Simulation summary

HSE06 (partly with r2SCAN force constants) + T-matrix and Boltzmann transport predicts that Sn on P's site in zinc-blende InP (F-43m) (charge -1, no free-carrier scattering, 1e20 defects/cm³) (remark: the same calculation in r2SCAN missed its lab check on dopants that give free carriers) has a mode-averaged phonon scattering rate at 0.5 THz due solely to defect-induced mass disorder of 0.028 ns⁻¹, a mode-averaged phonon scattering rate at 1 THz due solely to defect-induced mass disorder of 0.68 ns⁻¹, a mode-averaged phonon scattering rate at 1.5 THz due solely to defect-induced mass disorder of 9.3 ns⁻¹, a mode-averaged phonon scattering rate at 2 THz due solely to defect-induced mass disorder of 19 ns⁻¹ and a mode-averaged phonon scattering rate at 3 THz due solely to defect-induced mass disorder of 7.4 ns⁻¹.

r2SCAN + T-matrix and Boltzmann transport predicts that the point defect Sb_Al in aluminum nitride (charge -2, no free-carrier scattering, 1e20 defects/cm³) (remark: this method missed its lab check on dopants that give free carriers) has a mode-averaged phonon scattering rate at 2 THz due solely to defect-induced mass disorder of 2.0 ns⁻¹, a mode-averaged phonon scattering rate at 3 THz due solely to defect-induced mass disorder of 18 ns⁻¹, a mode-averaged phonon scattering rate at 4 THz due solely to defect-induced mass disorder of 170 ns⁻¹, a mode-averaged phonon scattering rate at 6 THz due solely to defect-induced mass disorder of 140 ns⁻¹, a mode-averaged phonon scattering rate at 8 THz due solely to defect-induced mass disorder of 58 ns⁻¹ and a mode-averaged phonon scattering rate at 12 THz due solely to defect-induced mass disorder of 70 ns⁻¹.

r2SCAN + T-matrix and Boltzmann transport gives the point defect F_O in α-gallium(III) oxide (R-3c) (charge +1, no free-carrier scattering, 1e20 defects/cm³) (remark: this method missed its lab check on dopants that give free carriers) a mode-averaged phonon scattering rate at 1.5 THz due solely to defect-induced mass disorder of 0.00039 ns⁻¹, a mode-averaged phonon scattering rate at 2 THz due solely to defect-induced mass disorder of 0.0012 ns⁻¹, a mode-averaged phonon scattering rate at 3 THz due solely to defect-induced mass disorder of 0.0055 ns⁻¹, a mode-averaged phonon scattering rate at 4 THz due solely to defect-induced mass disorder of 0.015 ns⁻¹, a mode-averaged phonon scattering rate at 6 THz due solely to defect-induced mass disorder of 0.013 ns⁻¹ and a mode-averaged phonon scattering rate at 8 THz due solely to defect-induced mass disorder of 0.69 ns⁻¹.

HSE06 (partly with r2SCAN force constants) + T-matrix and Boltzmann transport gives S on P's site in zinc-blende AlP (F-43m) (charge +1, no free-carrier scattering, 1e20 defects/cm³) (remark: the same calculation in r2SCAN missed its lab check on dopants that give free carriers) a mode-averaged phonon scattering rate at 1 THz due solely to defect-induced mass disorder of 5.5e-05 ns⁻¹, a mode-averaged phonon scattering rate at 1.5 THz due solely to defect-induced mass disorder of 0.00030 ns⁻¹, a mode-averaged phonon scattering rate at 2 THz due solely to defect-induced mass disorder of 0.0011 ns⁻¹, a mode-averaged phonon scattering rate at 3 THz due solely to defect-induced mass disorder of 0.0093 ns⁻¹, a mode-averaged phonon scattering rate at 4 THz due solely to defect-induced mass disorder of 0.047 ns⁻¹ and a mode-averaged phonon scattering rate at 6 THz due solely to defect-induced mass disorder of 0.058 ns⁻¹.

PBEsol (partly with r2SCAN force constants) + T-matrix and Boltzmann transport predicts that the point defect Fe_Ga in gallium nitride (neutral, 5 unpaired electrons, 1e20 defects/cm³) (remark: the same calculation in r2SCAN missed its lab check; leaves out scattering by the defect's spin or reorientation) has a mode-averaged phonon scattering rate at 1 THz due solely to defect-induced mass disorder of 0.0019 ns⁻¹, a mode-averaged phonon scattering rate at 1.5 THz due solely to defect-induced mass disorder of 0.0099 ns⁻¹, a mode-averaged phonon scattering rate at 2 THz due solely to defect-induced mass disorder of 0.033 ns⁻¹, a mode-averaged phonon scattering rate at 3 THz due solely to defect-induced mass disorder of 0.20 ns⁻¹, a mode-averaged phonon scattering rate at 4 THz due solely to defect-induced mass disorder of 1.0 ns⁻¹ and a mode-averaged phonon scattering rate at 6 THz due solely to defect-induced mass disorder of 6.2 ns⁻¹.

r2SCAN + T-matrix and Boltzmann transport gives the point defect Be_Si in 3C-silicon carbide (F-43m) (charge -1, 1 unpaired electron, no free-carrier scattering, 1e20 defects/cm³) (remark: this method missed its lab check on dopants that give free carriers; leaves out scattering by the defect's spin or reorientation) a mode-averaged phonon scattering rate at 2 THz due solely to defect-induced mass disorder of 0.029 ns⁻¹, a mode-averaged phonon scattering rate at 3 THz due solely to defect-induced mass disorder of 0.15 ns⁻¹, a mode-averaged phonon scattering rate at 4 THz due solely to defect-induced mass disorder of 0.48 ns⁻¹, a mode-averaged phonon scattering rate at 6 THz due solely to defect-induced mass disorder of 2.5 ns⁻¹, a mode-averaged phonon scattering rate at 8 THz due solely to defect-induced mass disorder of 9.3 ns⁻¹ and a mode-averaged phonon scattering rate at 12 THz due solely to defect-induced mass disorder of 67 ns⁻¹.

HSE06 (partly with r2SCAN force constants) + T-matrix and Boltzmann transport gives the point defect Cl_P in gallium phosphide (charge +2, no free-carrier scattering, 1e20 defects/cm³) (remark: the same calculation in r2SCAN missed its lab check on dopants that give free carriers) a mode-averaged phonon scattering rate at 0.5 THz due solely to defect-induced mass disorder of 3.6e-05 ns⁻¹, a mode-averaged phonon scattering rate at 1 THz due solely to defect-induced mass disorder of 0.00063 ns⁻¹, a mode-averaged phonon scattering rate at 1.5 THz due solely to defect-induced mass disorder of 0.0037 ns⁻¹, a mode-averaged phonon scattering rate at 2 THz due solely to defect-induced mass disorder of 0.015 ns⁻¹ and a mode-averaged phonon scattering rate at 3 THz due solely to defect-induced mass disorder of 0.16 ns⁻¹.

PBEsol (partly with r2SCAN force constants) + T-matrix and Boltzmann transport gives the point defect Pb_Ge in germanium (neutral, 1e20 defects/cm³) (remark: the same calculation in r2SCAN missed its lab check; the host's gap nearly or wholly closes in this functional) a mode-averaged phonon scattering rate at 0.5 THz due solely to defect-induced mass disorder of 0.053 ns⁻¹, a mode-averaged phonon scattering rate at 1 THz due solely to defect-induced mass disorder of 1.5 ns⁻¹, a mode-averaged phonon scattering rate at 1.5 THz due solely to defect-induced mass disorder of 45 ns⁻¹, a mode-averaged phonon scattering rate at 2 THz due solely to defect-induced mass disorder of 43 ns⁻¹, a mode-averaged phonon scattering rate at 3 THz due solely to defect-induced mass disorder of 22 ns⁻¹ and a mode-averaged phonon scattering rate at 4 THz due solely to defect-induced mass disorder of 17 ns⁻¹.

HSE06 (partly with r2SCAN force constants) + T-matrix and Boltzmann transport predicts that Si on Ga's site in ZnInGaO4 (R3m) (ordered model, charge +1, no free-carrier scattering, 1e20 defects/cm³) (remark: the same calculation in r2SCAN missed its lab check on dopants that give free carriers; the real, disordered material conducts heat much less well) has a mode-averaged phonon scattering rate at 0.5 THz due solely to defect-induced mass disorder of 0.0019 ns⁻¹, a mode-averaged phonon scattering rate at 1 THz due solely to defect-induced mass disorder of 0.028 ns⁻¹, a mode-averaged phonon scattering rate at 1.5 THz due solely to defect-induced mass disorder of 0.14 ns⁻¹, a mode-averaged phonon scattering rate at 2 THz due solely to defect-induced mass disorder of 0.40 ns⁻¹, a mode-averaged phonon scattering rate at 3 THz due solely to defect-induced mass disorder of 0.61 ns⁻¹ and a mode-averaged phonon scattering rate at 4 THz due solely to defect-induced mass disorder of 2.7 ns⁻¹.

HSE06 (partly with r2SCAN force constants) + T-matrix and Boltzmann transport gives Gd on Ga's site in zinc-blende GaAs (F-43m) (neutral, 1e20 defects/cm³) (remark: the same calculation in r2SCAN missed its lab check; from a small supercell, whose images affect the defect strongly) a mode-averaged phonon scattering rate at 0.5 THz due solely to defect-induced mass disorder of 0.018 ns⁻¹, a mode-averaged phonon scattering rate at 1 THz due solely to defect-induced mass disorder of 0.42 ns⁻¹, a mode-averaged phonon scattering rate at 1.5 THz due solely to defect-induced mass disorder of 5.8 ns⁻¹, a mode-averaged phonon scattering rate at 2 THz due solely to defect-induced mass disorder of 48 ns⁻¹, a mode-averaged phonon scattering rate at 3 THz due solely to defect-induced mass disorder of 19 ns⁻¹ and a mode-averaged phonon scattering rate at 4 THz due solely to defect-induced mass disorder of 4.9 ns⁻¹.

HSE06 (partly with r2SCAN force constants) + T-matrix and Boltzmann transport gives the point defect Ga_Al in aluminum antimonide (neutral, 1e20 defects/cm³) (remark: the same calculation in r2SCAN missed its lab check) a mode-averaged phonon scattering rate at 0.5 THz due solely to defect-induced mass disorder of 0.0080 ns⁻¹, a mode-averaged phonon scattering rate at 1 THz due solely to defect-induced mass disorder of 0.18 ns⁻¹, a mode-averaged phonon scattering rate at 1.5 THz due solely to defect-induced mass disorder of 2.4 ns⁻¹, a mode-averaged phonon scattering rate at 2 THz due solely to defect-induced mass disorder of 11 ns⁻¹ and a mode-averaged phonon scattering rate at 3 THz due solely to defect-induced mass disorder of 6.6 ns⁻¹.

r2SCAN + T-matrix and Boltzmann transport predicts that F on C's site in C (Fd-3m) (charge -1, 2 unpaired electrons, no free-carrier scattering, 1e20 defects/cm³) (remark: this method missed its lab check on dopants that give free carriers; leaves out scattering by the defect's spin or reorientation) has a mode-averaged phonon scattering rate at 4 THz due solely to defect-induced mass disorder of 0.015 ns⁻¹, a mode-averaged phonon scattering rate at 6 THz due solely to defect-induced mass disorder of 0.082 ns⁻¹, a mode-averaged phonon scattering rate at 8 THz due solely to defect-induced mass disorder of 0.30 ns⁻¹, a mode-averaged phonon scattering rate at 12 THz due solely to defect-induced mass disorder of 2.3 ns⁻¹, a mode-averaged phonon scattering rate at 16 THz due solely to defect-induced mass disorder of 16 ns⁻¹ and a mode-averaged phonon scattering rate at 24 THz due solely to defect-induced mass disorder of 26 ns⁻¹.

r2SCAN + T-matrix and Boltzmann transport predicts that As on Al's site in alpha-Al2O3 (R-3c) (charge -2, As relaxed off the site, no free-carrier scattering, 1e20 defects/cm³) (remark: this method missed its lab check on dopants that give free carriers) has a mode-averaged phonon scattering rate at 2 THz due solely to defect-induced mass disorder of 0.26 ns⁻¹, a mode-averaged phonon scattering rate at 3 THz due solely to defect-induced mass disorder of 1.8 ns⁻¹, a mode-averaged phonon scattering rate at 4 THz due solely to defect-induced mass disorder of 9.2 ns⁻¹, a mode-averaged phonon scattering rate at 6 THz due solely to defect-induced mass disorder of 160 ns⁻¹, a mode-averaged phonon scattering rate at 8 THz due solely to defect-induced mass disorder of 88 ns⁻¹ and a mode-averaged phonon scattering rate at 12 THz due solely to defect-induced mass disorder of 40 ns⁻¹.

r2SCAN + T-matrix and Boltzmann transport gives the point defect Be_Si in silicon (charge -2, no free-carrier scattering, 1e20 defects/cm³) (remark: this method missed its lab check on dopants that give free carriers) a mode-averaged phonon scattering rate at 1 THz due solely to defect-induced mass disorder of 0.012 ns⁻¹, a mode-averaged phonon scattering rate at 1.5 THz due solely to defect-induced mass disorder of 0.061 ns⁻¹, a mode-averaged phonon scattering rate at 2 THz due solely to defect-induced mass disorder of 0.20 ns⁻¹, a mode-averaged phonon scattering rate at 3 THz due solely to defect-induced mass disorder of 1.3 ns⁻¹, a mode-averaged phonon scattering rate at 4 THz due solely to defect-induced mass disorder of 7.2 ns⁻¹ and a mode-averaged phonon scattering rate at 6 THz due solely to defect-induced mass disorder of 30 ns⁻¹.

r2SCAN + T-matrix and Boltzmann transport predicts that the point defect Hf_Be in wurtzite beryllium oxide (charge +2, no free-carrier scattering, 1e20 defects/cm³) (remark: this method missed its lab check on dopants that give free carriers; rough, as an atom is too loosely held to be harmonic) has a mode-averaged phonon scattering rate at 3 THz due solely to defect-induced mass disorder of 180 ns⁻¹, a mode-averaged phonon scattering rate at 4 THz due solely to defect-induced mass disorder of 610 ns⁻¹, a mode-averaged phonon scattering rate at 6 THz due solely to defect-induced mass disorder of 74 ns⁻¹, a mode-averaged phonon scattering rate at 8 THz due solely to defect-induced mass disorder of 46 ns⁻¹, a mode-averaged phonon scattering rate at 12 THz due solely to defect-induced mass disorder of 47 ns⁻¹ and a mode-averaged phonon scattering rate at 16 THz due solely to defect-induced mass disorder of 56 ns⁻¹.

PBEsol (partly with r2SCAN force constants) + T-matrix and Boltzmann transport predicts that the point defect P_B in zinc-blende boron arsenide (charge +1, 1 unpaired electron, no free-carrier scattering, 1e20 defects/cm³) (remark: the same calculation in r2SCAN missed its lab check on dopants that give free carriers; leaves out scattering by the defect's spin or reorientation; rough, as its electronic state depends on the k-points) has a mode-averaged phonon scattering rate at 1.5 THz due solely to defect-induced mass disorder of 0.019 ns⁻¹, a mode-averaged phonon scattering rate at 2 THz due solely to defect-induced mass disorder of 0.064 ns⁻¹, a mode-averaged phonon scattering rate at 3 THz due solely to defect-induced mass disorder of 0.44 ns⁻¹, a mode-averaged phonon scattering rate at 4 THz due solely to defect-induced mass disorder of 2.7 ns⁻¹, a mode-averaged phonon scattering rate at 6 THz due solely to defect-induced mass disorder of 3.4 ns⁻¹ and a mode-averaged phonon scattering rate at 8 THz due solely to defect-induced mass disorder of 0.86 ns⁻¹.

HSE06 (partly with r2SCAN force constants) + T-matrix and Boltzmann transport gives the point defect C_Ge in zinc-blende GeSi (ordered model, neutral, 1e20 defects/cm³) (remark: the same calculation in r2SCAN missed its lab check; the real, disordered material conducts heat much less well) a mode-averaged phonon scattering rate at 0.5 THz due solely to defect-induced mass disorder of 0.0064 ns⁻¹, a mode-averaged phonon scattering rate at 1 THz due solely to defect-induced mass disorder of 0.10 ns⁻¹, a mode-averaged phonon scattering rate at 1.5 THz due solely to defect-induced mass disorder of 0.51 ns⁻¹, a mode-averaged phonon scattering rate at 2 THz due solely to defect-induced mass disorder of 1.7 ns⁻¹, a mode-averaged phonon scattering rate at 3 THz due solely to defect-induced mass disorder of 14 ns⁻¹ and a mode-averaged phonon scattering rate at 4 THz due solely to defect-induced mass disorder of 57 ns⁻¹.

PBEsol (partly with r2SCAN force constants) + T-matrix and Boltzmann transport predicts that the point defect Bi_Zn in zinc oxide (charge +1, no free-carrier scattering, 1e20 defects/cm³) (remark: the same calculation in r2SCAN missed its lab check on dopants that give free carriers) has a mode-averaged phonon scattering rate at 1.5 THz due solely to defect-induced mass disorder of 16 ns⁻¹, a mode-averaged phonon scattering rate at 2 THz due solely to defect-induced mass disorder of 120 ns⁻¹, a mode-averaged phonon scattering rate at 3 THz due solely to defect-induced mass disorder of 28 ns⁻¹ and a mode-averaged phonon scattering rate at 4 THz due solely to defect-induced mass disorder of 24 ns⁻¹.

r2SCAN + T-matrix and Boltzmann transport gives the point defect B_Sb in gallium antimonide (charge -2, no free-carrier scattering, 1e20 defects/cm³) (remark: this method missed its lab check on dopants that give free carriers) a mode-averaged phonon scattering rate at 0.5 THz due solely to defect-induced mass disorder of 0.044 ns⁻¹, a mode-averaged phonon scattering rate at 1 THz due solely to defect-induced mass disorder of 0.75 ns⁻¹, a mode-averaged phonon scattering rate at 1.5 THz due solely to defect-induced mass disorder of 6.5 ns⁻¹, a mode-averaged phonon scattering rate at 2 THz due solely to defect-induced mass disorder of 30 ns⁻¹ and a mode-averaged phonon scattering rate at 3 THz due solely to defect-induced mass disorder of 23 ns⁻¹.

PBEsol (partly with r2SCAN force constants) + T-matrix and Boltzmann transport predicts that the point defect Ga_Mg in magnesium oxide (charge +1, no free-carrier scattering, 1e20 defects/cm³) (remark: the same calculation in r2SCAN missed its lab check on dopants that give free carriers) has a mode-averaged phonon scattering rate at 2 THz due solely to defect-induced mass disorder of 0.44 ns⁻¹, a mode-averaged phonon scattering rate at 3 THz due solely to defect-induced mass disorder of 3.4 ns⁻¹, a mode-averaged phonon scattering rate at 4 THz due solely to defect-induced mass disorder of 23 ns⁻¹, a mode-averaged phonon scattering rate at 6 THz due solely to defect-induced mass disorder of 150 ns⁻¹, a mode-averaged phonon scattering rate at 8 THz due solely to defect-induced mass disorder of 31 ns⁻¹ and a mode-averaged phonon scattering rate at 12 THz due solely to defect-induced mass disorder of 18 ns⁻¹.

r2SCAN + T-matrix and Boltzmann transport predicts that Y on B's site in zinc-blende BP (F-43m) (neutral, Y relaxed off the site, 1e20 defects/cm³) (remark: this method missed its lab check) has a mode-averaged phonon scattering rate at 1.5 THz due solely to defect-induced mass disorder of 0.25 ns⁻¹, a mode-averaged phonon scattering rate at 2 THz due solely to defect-induced mass disorder of 0.91 ns⁻¹, a mode-averaged phonon scattering rate at 3 THz due solely to defect-induced mass disorder of 7.4 ns⁻¹, a mode-averaged phonon scattering rate at 4 THz due solely to defect-induced mass disorder of 58 ns⁻¹, a mode-averaged phonon scattering rate at 6 THz due solely to defect-induced mass disorder of 210 ns⁻¹ and a mode-averaged phonon scattering rate at 8 THz due solely to defect-induced mass disorder of 81 ns⁻¹.

r2SCAN + T-matrix and Boltzmann transport predicts that the point defect C_O in bixbyite indium(III) oxide (Ia-3) (charge +4, C relaxed off the site, like an interstitial beside a vacancy, no free-carrier scattering, 1e20 defects/cm³) (remark: this method missed its lab check on dopants that give free carriers; the change in the bonds probably reaches beyond the atoms calculated; rough, as an atom is too loosely held to be harmonic) has a mode-averaged phonon scattering rate at 0.5 THz due solely to defect-induced mass disorder of 1.9e-05 ns⁻¹, a mode-averaged phonon scattering rate at 1 THz due solely to defect-induced mass disorder of 0.00028 ns⁻¹, a mode-averaged phonon scattering rate at 1.5 THz due solely to defect-induced mass disorder of 0.0014 ns⁻¹, a mode-averaged phonon scattering rate at 2 THz due solely to defect-induced mass disorder of 0.0041 ns⁻¹, a mode-averaged phonon scattering rate at 3 THz due solely to defect-induced mass disorder of 0.015 ns⁻¹ and a mode-averaged phonon scattering rate at 4 THz due solely to defect-induced mass disorder of 0.018 ns⁻¹.

r2SCAN + T-matrix and Boltzmann transport predicts that the point defect S_O in monoclinic hafnia (threefold O site, neutral, S relaxed off the site, 1e20 defects/cm³) (remark: this method missed its lab check; the host's anharmonic force constants fit less well than usual) has a mode-averaged phonon scattering rate at 1.5 THz due solely to defect-induced mass disorder of 0.011 ns⁻¹, a mode-averaged phonon scattering rate at 2 THz due solely to defect-induced mass disorder of 0.034 ns⁻¹, a mode-averaged phonon scattering rate at 3 THz due solely to defect-induced mass disorder of 0.26 ns⁻¹, a mode-averaged phonon scattering rate at 4 THz due solely to defect-induced mass disorder of 2.5 ns⁻¹, a mode-averaged phonon scattering rate at 6 THz due solely to defect-induced mass disorder of 16 ns⁻¹ and a mode-averaged phonon scattering rate at 8 THz due solely to defect-induced mass disorder of 28 ns⁻¹.